4H-SiC (space group P63mc), interstitial O, 4H polytype, charge -1, spin 1/2, about Cs symmetry, nucleus: O with 1 C at 1.41 Å and 2 Si at 1.63 to 2.01 Å, part of the defect, 1.63 Å from the atom with the most spin by PBEsol on HSE06 geometries (remark: this charge is never the stable one; probably depends on the cell's size) => isotropic hyperfine parameter a for ¹⁷O -38.7 MHz, ¹⁷O dipolar hyperfine coupling T (A∥ = a_iso + 2T) -0.27 MHz, ¹⁷O quadrupolar coupling constant CQ -8.27 MHz, spin density integrated over the atom's Voronoi cell 0.010 electrons
Si vacancy near the interface of SiO2 on Si(001) under 1.5% biaxial tension, 7.6 Å into Si from interface 1, 4-fold Si-coordinated site by TASK (remark: one site in one model; the same calculation in HSE06 missed its lab check) => ε(0/-1) − E_VBM, Si 0.34 eV
(100)-(2×1) Si0.5Ge0.5 with one Cl on each dimer atom, etch step Cl2(g) → Cl (held as an anion, near the surface but with no covalent bond to it) + Cl (on the site's own Si and its neighbour Ge), with the surface's Si-Ge (the named bond) parted (the first reaction of Cl2 near the Si-Ge dimer bond of (*Ge)(*GeCl)(*Si)SiCl), lateral cell area of 1.22 nm² by r2SCAN+rVV10 (remark: one random arrangement of the alloy) => ZPVE correction to the activation barrier from the adsorbed state -0.01 eV, zero-point correction to the apparent activation barrier, measured from the separated reactants 0.00 eV, ZPE contribution to the adsorption energy of the unreacted adsorbed state 0.01 eV, ΔE_ZPE for the reaction, from isolated reactants to product 0.03 eV
rutile TiO2 with 1 La for Ti and 1 interstitial Li in 8 formula units, lowest arrangement found, stress-free, space group P1, the ideal rutile cell's axes a ≤ b by PBEsol on r2SCAN+rVV10 geometries (remark: not checked against measurements; the rutile cell is partly reconstructed) => average BEC of O along a -2.41 e, mean oxygen dynamical effective charge along the b axis -2.52 e, average dynamical effective charge of oxygen in the c direction -3.16 e, average BEC of Li along a 1.04 e, mean lithium dynamical effective charge along the b axis 1.34 e, average dynamical effective charge of lithium in the c direction 0.84 e
gas-phase electron-impact dissociative ionization e + POBr → PBr⁺ + O + 2e by CCSD(T)//ωB97X-D3(BJ) (remark: not checked against measurements) => minimum energy thermochemically required for the reaction at 0 K 15.37 eV
Mo substituting for Ni at the Σ3 (112)[1-10] symmetric tilt grain boundary in CsCl-type NiAl, 1.24 solute atoms per nm² by r2SCAN (remark: not checked against measurements) => segregation energy relative to the equivalent site in bulk NiAl (negative if bound), most stable site -0.44 eV
Si(110) covered by a monolayer of hydrogen (one atom bound to each uppermost Si), reaction Si-H* + SnCl4 → Si-Cl* + SnHCl3, 1.25 nm² periodic slab, gas held at 10 Pa by transition-state theory on HSE06-D3(BJ)//r2SCAN+rVV10 (remark: r2SCAN+rVV10 missed its lab check on sticking probabilities) => Arrhenius Ea of the reaction from the adsorbed state at 250 °C 1.35 eV, log10 k_fwd (k_fwd in s⁻¹, adsorbed reactant) at 250 °C -0.8, base-10 logarithm of the reverse rate coefficient in s⁻¹ at 250 °C -2.8, log10 of the fraction of impinging molecules that react at 250 °C -13.2
gas-phase reaction BMe2(NMe2) → BHMe2 + MeN=CH2 by r2SCAN-D4//PBE0-D3(BJ) (remark: not checked against measurements) => enthalpy of reaction at 298 K 229.6 kJ/mol
wurtzite GaN (space group P63mc), Ga on N's site, charge 0, spin 1, about C3v symmetry, nucleus: N with 4 Ga at 1.93 to 1.97 Å, 3.25 Å from the atom with the most spin, mean of 6 alike by DD-PBE0 on HSE06 geometries => a_iso(¹⁴N) 10.3 MHz, ¹⁴N anisotropic hyperfine constant b (A∥ = a + 2b) 1.83 MHz, ¹⁴N nuclear quadrupole coupling constant 0.39 MHz, spin density integrated over the atom's Voronoi cell 0.074 electrons
NiSi (space group Pnma, orthorhombic), interstitial F atom, lowest-energy site, F coordinated by 1 Si and 2 Ni, host Si pushed off lattice sites, F from HF with H2 released by r2SCAN (remark: not checked against measurements) => energy of solution ΔE_sol (ZPE not included) 3.37 eV, zero-point-corrected energy of solution ΔE_sol 3.32 eV
bare Ru(0001), reaction [C2H3O2]* + HfI4 → I* + [C2H3O2]HfI3* at a full inhibitor layer of acetic acid (bound by AcOH → C2H3O2* + ½ H2; 7.6 per nm²), 1.57 nm² cell by optB88-vdW//r2SCAN+rVV10 (remark: not checked against measurements; a chelated product may be lower; a product has no bond to the surface, and might desorb) => adsorbed-product state energy with respect to the isolated reactants -1.51 eV
SiO2 on the (001) surface of Si0.5Ge0.5 constrained in plane to the silicon lattice, model's 36 Ge atoms bonded to two Ge and two Si in the Si0.5Ge0.5 in a stack by PBEsol on HSE06 geometries (remark: atoms' shifts narrowly missed their lab check; one small model of the interface; the alloy is an ordered stand-in) => mean initial-state Ge 2p BE shift vs. the mean line inside the Si0.5Ge0.5 0.00 eV, min. initial-state Ge 2p CLS (vs. Si0.5Ge0.5 interior average) -0.12 eV, max. initial-state Ge 2p CLS (vs. Si0.5Ge0.5-interior average) 0.12 eV
amorphous InGaZnO4 surface with OH at an areal density of 6.9 nm⁻², surface Ga atom (bonded to 4 O; 4.7 Å below the adsorbate-free surface's top heavy atom) beside the adsorbed product of the step O-Mg(C5H5)* + H2O → O-Mg(OH)* + CpH (earlier: MgCp2 binds at O-H and loses Cp as CpH), coverage 0.86 × 10¹⁴ cm⁻² by HSE06 ΔSCF on r2SCAN+rVV10 geometries (remark: its lab check passed, but had no case like this; one small patch, and a learned potential made the glass; the surface is metastable, as it has a lower form; the product may have lower forms) => binding energy offset of the gallium 2p3/2 photoemission peak from the substrate's own peak -0.21 eV
gas-phase dissociative ionization e⁻ + MoO2(NEtMe) → MoO2 + NEtMe⁺ (rearranged) + 2 e⁻ by ωB97M-V//ωB97X-D3(BJ) (remark: not checked against measurements) => minimum energy thermochemically required for the reaction at 0 K 9.02 eV
an O vacancy with added 2 H near the interface of amorphous Al2O3 on amorphous In3GaZn2O8, 6.7 Å into the amorphous In3GaZn2O8 from interface 2 by HSE06 (remark: one site in one model; the defect moves or rebonds away from this site; a lower structure may be missing; the passivant doesn't stay bonded at the defect; an unsure charge correction; not checked against measurements) => E_bind(2 H) referenced to free atoms, positive for binding, at EF = EV of a-In3GaZn2O8 9.63 eV, −ΔE for the capture of 2 free H atoms, EF at midgap of a-In3GaZn2O8 7.36 eV, binding energy of 2 H relative to free atoms (positive = bound), with the Fermi level at the conduction band minimum of amorphous In3GaZn2O8 5.10 eV
reaction Rh(acac)(CO)* → Rh(acac)* + CO* on Al/Rh-terminated RhAl(110), acac: acetylacetonate by RPBE//rev-vdW-DF2 (remark: this method puts whole depositions too far uphill) => surface reaction energy ΔE, each adsorbate in its own cell 0.28 eV
Ge, Au at a substitutional site, net magnetization 0 μB (q = -1), 1 μB (q = -2) by DD-r2SCAN (remark: the spin is unsure) => ε(-1/-2) − Ev 0.60 eV, Ec − ε(-1/-2) 0.11 eV; vs measured: Ge (Fd-3m): defect level above the valence band 0.15 eV (for Au, acceptor, second ionization level), defect level below the conduction band 0.2 eV (for Au, acceptor, second level)
the gas-phase reaction Ru(C6H6) + Si(OH)(NH2)3 → RuH(OSi(NH2)3)(C6H6), second reactant: a molecular model of a silanol on nitride; surface modeled: silicon nitride by ωB97X-D3(BJ) (ωB97X-V for some structures) => S(products) − S(reactants) at 298 K and 1 bar -183.2 J/(mol K), zero-point energy correction to the reaction enthalpy 1.7 kJ/mol
Cu(111) (clean surface), (cyclopentadienyl)tris(dimethylamido)hafnium adsorbed on a full inhibitor layer of ethanol (bound by EtOH → C2H5O* + ½ H2; 4.7 per nm²), less one molecule per cell,, 1.48 nm² periodic slab, gas held at 10 Pa by transition-state theory on r2SCAN+rVV10 (remark: not checked against measurements; the inhibitors move aside, over an unknown barrier; with estimated vibrations) => common logarithm of the fraction of sites occupied by the intact molecule at equilibrium at 250 °C, disregarding reactions -7.6
MgO, B–vacancy complex (B_Mg–Va_O), minimum-energy configuration at every charge state by HSE06 (remark: not checked against measurements) => min eig(Pij), elastic dipole tensor, q = +3, EF − E_VBM = 0 (positive for expansion) 6.1 eV, middle of the three eigenvalues of the elastic dipole P, charge state q = +3, Fermi level pinned at the VBM, P > 0 for expansion 10.6 eV, elastic dipole tensor, max. principal value (q = +3, EF at VBM, > 0 for expansion) 15.5 eV
a-SiO2 with 4.1 surface OH sites per nm², band of the Si-O stretch of OH bonded to Si (mixed with the motion of the slab's own bonds; 2 modes per cell) at the reacting site after the step O-H* + Si(nPr)(OMe)3 → O-Si(nPr)(OMe)2* + MeOH, lateral cell size 1.5 nm² by PBEsol (remark: such values missed their lab check in r2SCAN+rVV10; one small patch, and a learned potential made the glass; the product may have lower forms; less sure, as it couples to atoms that were held) => intensity-weighted mean harmonic frequency 947 1/cm
non-crystalline HfAl2O5, reaction Al-O + HF → Al-F + H-O of one molecule with one Al-O bond, local geometry of one bond selected for a low transition state: length 1.85 Å, Al–O–Al angles involving it 95° and 125°, 5 O nearest neighbours at the attacked Al, 3 Al at the leaving O by r2SCAN+rVV10 (remark: this method missed its lab check on reaction energies; a learned potential made the glass; other bonds change too; the search is unsure in glasses with a metal; the molecule falls apart with no barrier; the attacked bond doesn't fully break) => overall reaction energy from the free gas molecule and guest-free glass to the product (negative if downhill) -0.86 eV
the gas-phase reaction Si(nPr)(OMe)3 → Si(OMe)3 + nPr by a collision-limit estimate on ωB97M(2)//PBE0-D3(BJ) (remark: not checked against measurements) => upper-bound log10 k(p→∞) at 200 °C, with k in s⁻¹ -23.5, upper-bound log10 k(p→∞) at 300 °C, with k in s⁻¹ -15.8, upper-bound log10 k(p→∞) at 400 °C, with k in s⁻¹ -10.5
ZnO, Al–vacancy complex (Al_Zn–Va_Zn), charge 0, spin 1/2, about C1 symmetry, nucleus: Zn with 4 O at 1.94 to 2.00 Å, 2.0 Å from the atom with the most spin by HSE06 => ⁶⁷Zn electric quadrupole coupling e²qQ/h 17.8 MHz, quadrupole asymmetry parameter 0.37, spin density integrated over the atom's Voronoi cell 0.005 electrons, s-orbital spin population in the atom's PAW sphere -0.005 electrons, l = 1 component of the spin population in the atom's PAW sphere -0.006 electrons, integrated d spin density inside the atomic PAW sphere 0.016 electrons
GaAs (space group F-43m, cubic), periodically ordered alloy containing 1 Y_Ga per 8 Ga lattice sites, Ga7YAs8 (F-43m), uncharged cell by PBEsol => lattice constant a_avg expressed for the parent unit cell 5.775 Å
gas-phase dissociative electron attachment e⁻ + Hacnac → CH3NHC(CH3)CHCO⁻ + CH3, parent molecule: 4-methylamino-3-penten-2-one by B2GP-PLYP-D3(BJ)//ωB97X-D3(BJ) (remark: not checked against measurements; a ground state's spin is unsure) => minimum energy thermochemically required for the reaction at 0 K 3.61 eV
LuPdIn (space group P-62m), r2SCAN structure by LAK + Boltzmann transport with a constant mean free path (remark: not checked against measurements) => transverse ordinary magnetoresistance Δρ/ρ0 (three-axis mean, B × mean free path = 100 T·nm) 2.3 %, transverse ordinary magnetoresistance Δρ/ρ0 (three-axis mean, B × mean free path = 1000 T·nm) 51 %, three-axis-averaged longitudinal orbital magnetoresistance at Bλ = 100 T·nm 0.89 %, three-axis-averaged longitudinal orbital magnetoresistance at Bλ = 1000 T·nm 14 %
a free-standing (101) film of 8 cation layers cut from polar orthorhombic (Pca21) Hf0.5Zr0.5O2, polar axis c, Hf and Zr in alternate planes, with 1 H2O taken up on each face and 1 × (H⁺ taken off on the positive face and H⁺ added on the negative face) per 37 Å² cell by r2SCAN+rVV10 (remark: not checked against measurements) => Δd_7,8/d_bulk (cation layers counted from the positive-polarization face) -4.6 %
Sb + Xe system (two neutral atoms in free space), lowest-lying state found, central collision (b = 0), energy in the centre-of-mass frame by scalar-relativistic r2SCAN (remark: not checked against measurements) => distance of closest approach at 1 eV 2.896 Å, distance of closest approach at 3 eV 2.368 Å, distance of closest approach at 10 eV 1.982 Å, distance of closest approach at 30 eV 1.659 Å, distance of closest approach at 100 eV 1.307 Å, distance of closest approach at 300 eV 1.020 Å
OsAl (space group Pm-3m, cubic), vacancies created by randomly removing Al atoms, 12% of Al sites, equivalent to 6.1 per 100 total lattice sites by r2SCAN on PBEsol geometries => approximate relative contribution of aluminum to the PDOS at EF 0.0 %, approximate relative contribution of osmium to the PDOS at EF 100 %
amorphous indium gallium zinc oxide with an atomic ratio of In:Ga:Zn = 1:1:2, O atom (bonded to 3 In and 1 Zn at 1.96 to 2.52 Å), non-defective cell, melt-quench realization 5 by r2SCAN (remark: such values missed their lab check; a learned potential made the glass) => electric quadrupole coupling constant C_Q of the O-17 nucleus -1.96 MHz, η (EFG) 0.72
splitting of Al(C2H5)2I* into Al(C2H5)I* and C2H5* on the Al3Ta(110) surface with aluminum as the outermost layer by RPBE//rev-vdW-DF2 (remark: no saddle was found on the path) => activation energy along the proposed path, from the adsorbed reactant 0.08 eV, top of the proposed energy profile, with the gas-phase reactant as the zero of energy -0.50 eV